Calculated properties

[r²SCAN] Nd-Hg compound NdHg2 in P6/mmm: avg. Bader charge (Nd) = 1.49 e, avg. Bader charge (Hg) = -0.74 e
[r²SCAN] La-Y-In compound La3YIn2 in Pmc21: avg. Bader charge (La) = 0.87 e, avg. Bader charge (Y) = 1.07 e, avg. Bader charge (In) = -1.84 e
[r²SCAN] Mg-Co-Ga compound MgCo6Ga6 in Immm: avg. Bader charge (Mg) = 1.65 e, avg. Bader charge (Co) = -0.24 e, avg. Bader charge (Ga) = -0.04 e
[r²SCAN] Sr-Mg-Ir-Ga compound SrMg2IrGa in P4/mmm: avg. Bader charge (Sr) = 1.29 e, avg. Bader charge (Mg) = 1.32 e, avg. Bader charge (Ir) = -3.78 e, avg. Bader charge (Ga) = -0.16 e
[r2SCAN+rVV10] C4H8Cl4NOP in P21/c: avg. Bader charge (C) = 0.23 e, avg. Bader charge (H) = 0.08 e, avg. Bader charge (P) = 3.35 e, avg. Bader charge (O) = -1.48 e, avg. Bader charge (N) = -1.59 e, avg. Bader charge (Cl) = -0.46 e
[r²SCAN] Y3GeC in Pnma: avg. Bader charge (Y) = 1.61 e, avg. Bader charge (Ge) = -2.42 e, avg. Bader charge (C) = -2.40 e
[r²SCAN] K2Li2ThS4 (potassium lithium thorium sulfide) in C2/m: avg. Bader charge (K) = 0.83 e, avg. Bader charge (Li) = 0.87 e, avg. Bader charge (Th) = 2.35 e, avg. Bader charge (S) = -1.44 e
[r²SCAN] Nb6MoCo in I4/mmm: avg. Bader charge (Nb) = 0.25 e, avg. Bader charge (Mo) = -0.71 e, avg. Bader charge (Co) = -0.80 e
[r²SCAN] Rb3BO3 (rubidium orthoborate) in P21/c: avg. Bader charge (Rb) = 0.83 e, avg. Bader charge (B) = 2.36 e, avg. Bader charge (O) = -1.62 e
[r²SCAN] Sr6AgAl in I4/mmm: avg. Bader charge (Sr) = 0.63 e, avg. Bader charge (Ag) = -1.66 e, avg. Bader charge (Al) = -2.10 e
[r2SCAN+U] Ca2Co2O5 in Pbcm: avg. Bader charge (Ca) = 1.59 e, avg. Bader charge (Co) = 1.56 e, avg. Bader charge (O) = -1.26 e
[r2SCAN+rVV10] Tl3Mn2PaTe6 (thallium manganese protactinium telluride) in C2/m: avg. Bader charge (Tl) = 0.46 e, avg. Bader charge (Mn) = 1.02 e, avg. Bader charge (Pa) = 1.89 e, avg. Bader charge (Te) = -0.88 e